DFT results

## Ge4Se3S [P-1, #2], substitutional copper on the germanium site, an ordered alloy, on the 2i site with 1 S + 2 Se neighbours at a mean 2.53 Å, in the growth that favours it most, with chemical potentials relative to the elements of -0.37 eV for Cu and 0 eV for Ge
r2SCAN+rVV10 with HSE06 band edges results
remark: not checked against measurements
formation energy at the VBM for charge state 0: 1.18 eV
formation energy at the VBM for charge state -1: 1.24 eV
formation energy at the VBM for charge state -2: 3.30 eV
formation energy at the VBM for charge state -3: 4.05 eV
E_form (EF at midgap): 0.51 eV

## ScAl [Pm-3m], Sc on Al's site
RPBE results
remark: it's magnetic in only some functionals
local magnetic moment of the Sc defect atom, positive when parallel to the cell's total moment: 0.00 μB

## amorphous In-Ga-Zn-O (In:Ga:Zn = 1:1:4), In atom (neighbours O at 2.10, 2.11, 2.12, 2.16 and 2.20 Å; nearest metal Zn at 3.03 Å; 5.16 Å from the defect) at an O vacancy (charge +1; the missing O was bonded to 1 In, 1 Ga and 2 Zn; nearest metals Ga at 1.8 Å, Zn at 2.0 Å, In at 2.5 Å, Zn at 2.6 Å and Ga at 3.2 Å)
LAK on r2SCAN geometries results
remark: a learned potential made the glass; this form is never the stable one in HSE06
spin-up minus spin-down s-electron count in the atomic PAW sphere: 0.001 electrons
p-projected spin density integrated over the atomic PAW sphere: 0.001 electrons
atomic d spin population ρd within the PAW radius: 0.001 electrons

## TiCr2 [Fd-3m, #227]
PBEsol + Boltzmann transport results
remark: the same calculation in r2SCAN missed its lab check
resistivity due to electron-phonon scattering at 295 K: 14.6 μΩ-cm
resistivity due to electron-phonon scattering at 373 K: 19.4 μΩ-cm
resistivity due to electron-phonon scattering at 673 K: 37.5 μΩ-cm

## indium gallium zinc oxide (InGaZnO4) [P2/m, #10], substitutional phosphorus on the oxygen site, cation-ordered structure, O site coordinated by 2 Ga + 2 Zn, average distance 2.03 Å, total magnetic moment 0 μB for q = +1 and 1 μB for q = 0, metastable configuration for q = +1
HSE06 + one-dimensional multiphonon theory results
remark: one charge is never the lowest (negative U); one vibration describes it poorly; other routes probably dominate; such values missed their lab check badly, and real capture can be far faster
direct MPE electron capture cross section at 300 K (initial charge +1): 9.1e-23 cm²
direct MPE electron capture cross section at 450 K (initial charge +1): 1.5e-20 cm²
Cn (300 K, direct multiphonon capture, defect charge q = +1 before capture): 2.1e-15 cm³/s
thermal activation energy of σn near 300 K, electron capture at q = +1: 0.39 eV

## oxygen interstitial defect in a-In-Ga-O, In/Ga = 1/5, peroxide dumbbell when relaxed at charge 0, O–Ga 1.89 Å and O–In 2.19 Å at one end, O–Ga 1.92/1.99 Å at the other
hybrid DFT (HSE06) results
remark: a learned potential made the glass; not checked against measurements, and a related check on crystals missed; the RPA puts such levels lower in energy; one site in one model
(0/-2) defect level below the bottom of the conduction band: 1.48 eV

## t-HfO2 (space group P42/nmc) with 12.5% Ta on the cation sublattice and 3.12% compensating cation vacancies per cation site, no applied stress, one SQS realization with cell contents Hf27Ta4O64
DFT-PBEsol results
remark: not checked against measurements; the tetragonal cell is distorted, and is tetragonal only on average
average high-frequency dielectric constant ε∞: 5.24

## CH3CCHCCH3 adsorbed on Al/Ir-terminated IrAl(110)
optB88-vdW//rev-vdW-DF2 results
remark: the same calculation in rev-vdW-DF2 missed its lab check
formation energy relative to CH4(g) and H2(g): 3.85 eV

## SiH3OC(CH3)(CHC(CH3)(O))_ads → acac_ads + SiH3_ads on IrSi(011) (Si termination, b < a < c), acac: acetylacetonate
harmonic transition-state theory on optB88-vdW//rev-vdW-DF2 results
remark: the same calculation in rev-vdW-DF2 missed its lab check on barriers; the path may rise further; it probably has a faster way to split; only an estimate, as no saddle converged; further bonds break past the saddle
log₁₀(k_−1/s⁻¹), reverse step, per site with θ = 1 for each reacting adsorbate, T = 300 °C: -3.4
log₁₀ of the surface reaction probability per collision from the gas phase at 300 °C: 0.0

## polar orthorhombic Hf0.5Zr0.5O2 (space group 29) with a cation-site Ge fraction of 6.25%, +2% biaxially strained (111) film, disorder represented by a single Hf15Zr15Ge2O64 SQS, concerted polarization flip along the tetragonal pathway
HSE06 on r2SCAN+rVV10 geometries results
remark: not checked against measurements; the tetragonal structure is distorted
ferroelectric switching barrier: 22.3 meV per formula unit

## trigonal yttrium oxide fluoride, substitutional sulfur on the fluorine site
G0W0@r2SCAN + r2SCAN relaxation energies results
remark: the host's gap may be too narrow; not converged with the cell's size; not checked against measurements
(+1/-1) defect level above the top of the valence band: 2.80 eV

## gaseous Hdmae, name: 2-dimethylaminoethanol
B2GP-PLYP-D3(BJ)//ωB97X-D3(BJ) results
vertical IE: 8.81 eV
adiabatic IP: 7.57 eV

## Al-site Cl at the [1-10] symmetric tilt Σ3 (112) grain boundary in CsCl-type NiAl, Al substitutional site, 1.3 Å off the boundary plane, 1 solute/0.80 nm²
DFT (r2SCAN) results
remark: not checked against measurements
segregation energy relative to a substitutional site in bulk NiAl (negative = favorable segregation): -0.75 eV

## AlN(0001) with 0.75 ML NH2 and 0.25 ML NH3 together capping every top Al atom, C atom (bonded to 3 H and Al; one of 2 alike) of intact adsorbed AlMe2(OiPr), adsorbate coverage of 1.00 per nm²
HSE06 ΔSCF on r2SCAN+rVV10 geometries results
remark: not checked against measurements; the slab has an unscreened polarization field
C 1s core-level shift with respect to C bound to 3 H and Al in gaseous dimethylaluminum isopropoxide: -2.40 eV

## Mn segregated at the Σ7 (321)[-111] symmetric tilt grain boundary in fcc Rh, Rh substitutional site, 0.5 Å off the boundary plane, 1 solute/0.81 nm²
DFT (r2SCAN) results
remark: this method missed its lab check
energy change on moving the solute from a substitutional site in bulk Rh to the segregation site: 0.03 eV

## Si(111) slab with H surface coverage of 2.6 atoms per square nanometre, built from the bare (2×2) surface with adatoms and rest atoms, 1.53 nm² supercell
r2SCAN+rVV10 results
remark: a rebuilt layer, which a real surface needn't reach; from a provisional projection
ICOHP_avg,before of retained Si–Si back bonds for surface Si that ends up bonded to 1 added H: -5.09 eV
final-state average ICOHP of the unbroken back bonds to Si of surface Si atoms having 1 added H neighbours: -5.36 eV